Calculated properties

- Ge(100)-(2×1):Cl with one Cl on each dimer atom, etch step (*Ge)GeCl3 + H(g) → *Ge• + GeHCl3(g) (H• breaking the last Ge-Ge back bond; once the site has reacted with 2 Cl2), 1.28 nm² cell: transition-state theory on rev-vdW-DF2//r²SCAN+rVV10 (remark: r2SCAN+rVV10 missed its lab check on barriers; includes the strain of a crowded layer; semilocal DFT tends to lower or remove radicals' barriers) lg(r/s⁻¹) per free surface site at 25 °C, starting from the gas at a pressure of 1 Torr 2.8, lg(r/s⁻¹) per free surface site at 250 °C, starting from the gas at a pressure of 1 Torr 3.8, lg(r/s⁻¹) per free surface site at 600 °C, starting from the gas at a pressure of 1 Torr 4.3
- amorphous InGaZnO4 of low density (4.75 g/cm³), O atom (bonded to 2 In and 1 Zn at 1.91 to 2.10 Å), defect-free, quenched sample 8: LAK on r²SCAN geometries (remark: such values missed their lab check; a learned potential made the glass) electric quadrupole coupling constant C_Q of the O-17 nucleus 3.46 MHz
- rutile-phase TiO<sub>2</sub> containing 1 Al and 1 Ta in place of Ti atoms per 8 formula units, lowest arrangement found, (001) film at 0% biaxial strain, space group Cm: r²SCAN+rVV10 (remark: not checked against measurements) effective number of neighbours coordinating aluminum 6, largest aluminum shift from the ideal position 0.01 angstrom, mean Ta–X distance (X = bonded atom) 1.975 angstrom, minimum bond length around Ta 1.954 angstrom, effective number of neighbours coordinating tantalum 6, largest tantalum shift from the ideal position 0.04 angstrom
- non-polar orthorhombic (Pbcn) HfO<sub>2</sub> with Mo on 12.5% of the cation sites and charge-compensating vacancies on 6.25% of the cation sites, stress-free, one quasi-random Hf26Mo4O64 cell: r²SCAN+rVV10 crystal volume per cation-sublattice site 35.98 Å³
- β-Si<sub>3</sub>N<sub>4</sub> (P6<sub>3</sub>/m, no. 176), Ti interstitial, charge +2, spin 1, about S6 symmetry, nucleus: Ti with 6 N at 2.39 Å, part of the defect and with the most spin: PBEsol on HSE06 geometries (remark: transition-metal guests' couplings missed their lab check; the orbital term is left out, and may be large) ⁴⁷Ti anisotropic hyperfine coupling b (A∥ = a + 2b) -0.06 MHz
- Ru(EtCp)(dmpd) adsorbed on Ru(0001) precovered with 0.6 dmpd per nm², 1.59 nm² cell, dmpd: 2,4-dimethylpentadienyl: optB88-vdW//rev-vdW-DF2 (remark: the same calculation in rev-vdW-DF2 missed its lab check on clean surfaces) energy of adsorption (negative = exothermic) -1.33 eV
- gas-phase dissociation NiCl2(cod) → NiCl2 + cod, cod: 1,5-cyclooctadiene: B2GP-PLYP-D3(BJ)//ωB97X-D3(BJ) (remark: not checked against measurements) BDE at 0 K 1.30 eV
- chlorine-terminated Si(001)-2×1 surface, reaction SiH4(g) + Cl* → SiH3* + HCl(g) (exchange with a surface group; the two bonds swap partners) at a surface Ge atom next to Si, 2.36 nm² cell: rev-vdW-DF2//r²SCAN+rVV10 (remark: not checked against measurements; a higher saddle may lie on the way; includes a rearrangement after desorption; other bonds change too; the saddle covers only a later part of the step) energetic span δE, max(E<sub>j</sub> − E<sub>i</sub>) with state j after state i, desorption included 1.49 eV
- aqueous conversion of [Cd(C2O4)(H2O)4] (octahedral, singlet, ligand bound by 2 carboxyl O) to [Cd(C2O4)(H2O)5] (pentagonal bipyramidal, singlet, ligand bound by 2 carboxyl O), balanced by liquid water; ligand, in any protonation state: oxalate: r²SCAN-D4/SMD//B3LYP-D4 with no outer waters (remark: not checked against measurements) standard Gibbs free energy change at 25 °C 1.3 kJ mol⁻¹
- A15 Mo<sub>3</sub>Si: r2SCAN (remark: not checked against measurements) electron-phonon coupling constant λ 0.434, transport electron-phonon coupling constant λ<sub>tr</sub> 0.416, ω<sub>log</sub> 25.1 meV
- w-GaN:Gd with Gd at 8.33% of cation sites, (0001) film at +3% biaxial strain, one quasi-random Ga44Gd4N48 cell, uniform polarization reversal through the layered hexagonal structure: LDA (remark: not checked against measurements) energy barrier for polarization reversal 373.4 meV per formula unit, energy of the switched state relative to the initial state, with the dopant sites unchanged 0.4 meV per formula unit
- Si-H cleavage reaction between the OH⁻ anion and SiGe in aqueous media (cluster model: Si(GeH<sub>3</sub>)<sub>2</sub>(SiH<sub>3</sub>)-H), 3 further explicit waters, etchant at 1 mol/L, an alternative to the lowest path found, associative path: r²SCAN-D4/SMD//B3LYP-D4 (remark: this method missed its lab check) overall free-energy barrier ΔG‡ (25 °C, largest climb from the reactants or any earlier minimum) 76.7 kJ mol⁻¹